crystal; symmetry; system; functional; remark; result
orthorhombic AgAlO2; Pna21, orthorhombic; (100)-oriented surface, 10.7 Å film; HISS+SOC; doubtful: it includes the strain energy of another functional's geometry; surface energy per unit area 1.23 J/m^2
cubic ScZrZn2; Fm-3m, cubic; (110)-oriented surface, 9.3 Å film; DFT-r2SCAN; -; N(E) within ~0.2 eV of EF 0.865 states/eV per atom
tetragonal SrAg2Si2; I4/mmm, tetragonal; neutral Si-site vacancy, 25-atom cell; DFT-r2SCAN; -; N(E) within ~0.4 eV of EF 0.332 states/eV per atom
tetragonal V2MoMn; P4/mmm, tetragonal; substitutional Re impurity at the Mn site, 1 in 8; AM05; -; N(E) within ~0.4 eV of EF 0.634 states/eV per atom
AcTlSe2; R-3m; (10-10) surface, 13.0 Å film; BEEF-vdW; -; electron affinity 3.37 eV
orthorhombic Zr3Pt3ZnGa2; Amm2, orthorhombic; -; DFT-r2SCAN; -; average bond length from Zn to its 4 closest atoms 2.655 Å
monoclinic Ga3Al2P3Sb2; Cm, monoclinic; neutral Cu at an interstitial site, 30-atom cell; DFT-r2SCAN; -; "computed largest energy gap near the Fermi level 0.219 eV; computed energy separation between the highest filled and lowest empty states 0.000 eV"
Sn3S4Se2; C2/m; -; DFT (LDA); without LO-TO splitting; highest phonon wavenumber at q = 0 (without LO–TO splitting) 319 cm-1